Computed values

* chalcostibite copper antimony disulfide, Ag substituting for Sb, 1 in 8: r2SCAN unit cell dimension a 6.116 Å, lattice parameter b 3.768 Å, c-axis length 14.55 Å, doped-site bond distance d_avg, averaged over the 3 nearest neighbours 2.480 Å, ΔV_atom/V_atom -0.244 %
* WMoSe4 (R3m), I substituting for Se (site 4 of 4), 1 in 16: r2SCAN+rVV10 unit cell dimension a 3.319 Å, c-axis length 39.81 Å, doped-site bond distance d_avg, averaged over the 3 nearest neighbours 2.798 Å, ΔV_atom/V_atom 2.049 %